DFT results

According to r2SCAN+rVV10//rev-vdW-DF2, CO adsorbed on Mo(110) with an Cl precoverage of 8.9 nm⁻² (in-plane cell area 1.12 nm²) (remark: the same calculation in rev-vdW-DF2 missed its lab check on clean surfaces) has an adsorption energy (negative if bound) of -1.27 eV and a change in adsorption energy from the clean surface (positive if weaker) of 0.90 eV. According to HSE06-D3//r2SCAN+rVV10, SiMe2Cl2 adsorbed on bare monoclinic HfO2(-111) (molecularly adsorbed at 0.76 per nm²) (remark: not checked against measurements; at best metastable, as a reacted form is lower in r2SCAN+rVV10) has an adsorption energy (negative if bound) of -1.02 eV.